{"formula": "KAgO", "sg": "I4/mmm", "xc": "r²SCAN", "mean Bader basin volume (K) [Å³]": 20.5, "mean Bader basin volume (Ag) [Å³]": 28.6, "mean Bader basin volume (O) [Å³]": 15.1}
{"formula": "C5H18B9N", "sg": "P-1", "xc": "r²SCAN+rVV10", "field gradient Vzz (N) [×10²¹ V/m²]": -2.90, "field gradient's asymmetry (N)": 0.35, "quadrupole coupling size (N) [MHz]": 1.43, "highest NQR line (N) [MHz]": 1.20}
{"formula": "TiRuIrIn", "sg": "F-43m", "xc": "r²SCAN", "states at the Fermi level per eV per atom of its element (Ti 3d)": 0.027, "states at the Fermi level per eV per atom of its element (Ru 4d)": 0.12, "states at the Fermi level per eV per atom of its element (Ir 5d)": 0.088, "states at the Fermi level per eV per atom of its element (In 5s)": 0.00, "states at the Fermi level per eV per atom of its element (In 5p)": 0.008}
{"formula": "Ta4C2N", "sg": "R-3m", "xc": "r²SCAN", "elastic constant (C11) [GPa]": 542, "elastic constant (C12) [GPa]": 162, "elastic constant (C13) [GPa]": 186, "elastic constant (C33) [GPa]": 501, "elastic constant (C44) [GPa]": 160, "elastic constant (C14) [GPa]": 41.0}